DFT results

KAg2AsSe4 in I-42m, (101) surface by band alignment in G0W0 (on r2SCAN's bands) (remark: about 1.1 eV more on a face of like energy) → ionisation potential of the most stable crystal face from one-shot GW 4.37 eV, E_vac − E_CBM (G_0W_0) 3.53 eV
SbSiTe3 in R-3, no. 148, (0001) slab by band alignment in G0W0 (on r2SCAN's bands) → ionisation potential of the most stable crystal face from one-shot GW 5.28 eV, EA (G0W0, most stable surface) 4.27 eV
α-GaO4P, (01-12) slab by band alignment in G0W0 (on r2SCAN's bands) → ionisation potential of the most stable crystal face from one-shot GW 10.47 eV, EA (G0W0, most stable surface) 2.15 eV
Pb3Se24Tb14 in C2, no. 5, (001) slab by band alignment in G0W0 (on r2SCAN's bands) (remark: 4f levels left out) → ionisation potential of the most stable crystal face from one-shot GW 6.24 eV, E_vac − E_CBM (G_0W_0) 3.38 eV
BaLu2O4 in Pnma, no. 62, (001) slab by band alignment in G0W0 (on r2SCAN's bands) (remark: about 1.8 eV less on a face of like energy) → ionisation potential of the most stable crystal face from one-shot GW 6.30 eV, EA (G0W0, most stable surface) 0.92 eV
Al2CaO4 in P6_322, no. 182, (11-20) slab by band alignment in G0W0 (on r2SCAN's bands) (remark: about 1.7 eV less on a face of like energy; a learned potential puts a cut that couldn't be used 0.34 J/m² lower; the crystal distorts in a learned potential) → ionisation potential of the most stable crystal face from one-shot GW 9.12 eV, E_vac − E_CBM (G_0W_0) 3.05 eV
LiScGeO4 in Pnma, (010) surface by band alignment in G0W0 (on r2SCAN's bands) (remark: about 0.7 eV less on a face of like energy) → ionisation potential of the most stable crystal face from one-shot GW 8.77 eV, EA (G0W0, most stable surface) 1.83 eV
Mg3MoO6 in R-3, no. 148, (11-20) slab by G0W0 from r2SCAN, with the vacuum from r2SCAN (remark: from the mean of two faces 0.6 eV apart; about 0.7 eV less on a face of like energy) → ionisation potential of the most stable crystal face from one-shot GW 7.83 eV, EA (G0W0, most stable surface) 3.43 eV
Ag2CdS4Si in Pc, no. 7, (010) slab by band alignment in G0W0 (on r2SCAN's bands) → ionisation potential of the most stable crystal face from one-shot GW 7.07 eV, E_vac − E_CBM (G_0W_0) 4.34 eV
tetragonal HfO3Sr, (110) slab by band alignment in G0W0 (on r2SCAN's bands) (remark: from the mean of two faces 1.5 eV apart; about 1.8 eV more on a face of like energy; the crystal distorts in a learned potential) → ionisation potential of the most stable crystal face from one-shot GW 6.58 eV, E_vac − E_CBM (G_0W_0) 0.16 eV
brownmillerite-type Al2Ca2O5, (110) slab by band alignment in G0W0 (on r2SCAN's bands) (remark: about 2.2 eV more on a face of like energy) → ionisation potential of the most stable crystal face from one-shot GW 5.78 eV, EA (G0W0, most stable surface) -0.64 eV
BaMgO8Si2Sr2 in P-3m1, no. 164, (01-11) slab by band alignment in G0W0 (on r2SCAN's bands) (remark: about 2.4 eV more on a face of like energy) → ionisation potential of the most stable crystal face from one-shot GW 5.79 eV, EA (G0W0, most stable surface) -2.14 eV
AsBi2S2 in C2/m, no. 12, (20-1) slab by band alignment in G0W0 (on r2SCAN's bands) → ionisation potential of the most stable crystal face from one-shot GW 4.69 eV, E_vac − E_CBM (G_0W_0) 3.96 eV
BaC2O2N4·3H2O in P21/c, (100) surface by band alignment in G0W0 (on r2SCAN's bands) (remark: about 0.7 eV more on a face of like energy) → ionisation potential of the most stable crystal face from one-shot GW 8.14 eV, EA (G0W0, most stable surface) 0.36 eV
pyrite-type GeN2 in Pa-3, (100) surface by band alignment in G0W0 (on r2SCAN's bands) → ionisation potential of the most stable crystal face from one-shot GW 6.54 eV, E_vac − E_CBM (G_0W_0) 2.48 eV
CHf2N4 in P-3m1, no. 164, (01-11) slab by band alignment in G0W0 (on r2SCAN's bands) → ionisation potential of the most stable crystal face from one-shot GW 6.53 eV, EA (G0W0, most stable surface) 2.77 eV